r2SCAN+rVV10//rev-vdW-DF2 gives the reaction 2 MoCl5(g) + 10/3 NH3(g) → Mo2N(s) + 7/6 N2(g) + 10 HCl(g) (remark: this method missed its lab check, putting depositions too far uphill) an electronic energy of reaction of 3.75 eV, a Gibbs free energy change at 200 °C for gaseous reactants and products each at 1 bar of -0.74 eV, a Gibbs free energy change at 300 °C for gaseous reactants and products each at 1 bar of -1.46 eV and a Gibbs free energy change at 400 °C for gaseous reactants and products each at 1 bar of -2.20 eV.
r2SCAN+rVV10 predicts that a Cl atom (in Cl2Hf; bonded to Hf, and to 2 Ti of the surface; one of 2 alike) of reacted HfCl4 (split into Cl2Hf (on Ti) and 2 × Cl (on Ti)) on bare Ti(0001) slab (at a coverage of 0.84/nm²) (remark: other products may be lower) has a length of the Cl–Hf bond of 2.51 angstrom, a r(Cl_ads–Ti_surf) of 2.62 angstrom and a vertical position with respect to the top non-H surface atom prior to adsorption of 2.3 angstrom.
B3LYP-D4/C-PCM predicts that the intermediate in the aqueous cleavage of the Si-Ge bond of Si(GeH3)3-GeH3 (a cluster model of SiGe) by HF2⁻ with NH4⁺ (3 further explicit waters, etchant at 1 mol/L, its parts already together, direct path with no adduct; at this point: with the bond broken and a new group on the center) has an internuclear distance of the scissile Si–Ge bond to the leaving group of 3.888 angstrom, a length of the new Si-F bond of 1.675 angstrom and a ∠(new bond, bond to LG) of 176 °.
r²SCAN gives a Ta_Al substitutional defect at the Σ5 (310)[001] symmetric tilt GB in CuAl<sub>2</sub> (θ) (Al substitutional site, 2.3 Å off the boundary plane, 1 solute/0.91 nm²) (remark: not checked against measurements) a ΔE<sub>seg</sub> from a substitutional site in bulk CuAl<sub>2</sub> (negative = attractive) of -0.01 eV.